First-principles data

DFT (r2SCAN) gives Co4Pt3Ni (Immm) a heat of formation of -0.13 eV/atom.
DFT (r2SCAN) predicts that Ru4Pd4Ni intermetallic (I4/mmm) (+1% uniaxial strain parallel to [001]) has an average transverse strain of -0.349 %.